First-principles data

Compound & Space group & System & Method & Result \\
\hline
Sn2Lu6NaN9 & P-31m, #162 & (2-1-12) slab & r2SCAN+rVV10 & E_surf 1.36 J/m2 \\
monoclinic NaSbS2 & - & - & r2SCAN, of the electrons alone, at long wavelengths & birefringence magnitude 0.583; refractive index n 2.616 \\
Pd3LiH4 & Pbam, #55 & (021) slab & r²SCAN & E_surf 0.76 J/m2 \\
MoWTe2S2 & Pmc2_1, #26 & - & r2SCAN+rVV10 & modulus of rigidity 38.3 GPa; elastic modulus (E) 92.1 GPa \\
BiBO3 & P2_1/c, #14 & - & PBE0 & magnetic moment 0.00 μ_B/atom \\
In3AsTe3 & Cm & - & r2SCAN+rVV10 & compression modulus 33 GPa \\
CuPd2Li3H9 & P-3m1, #164 & - & isotropic Eliashberg theory in PBEsol & isotropic Eliashberg T_c 9.1 K \\
orthorhombic Bi2SiO5 & Cmc2_1, #36 & - & r²SCAN & mean atomic volume 14.0 A^3/atom \\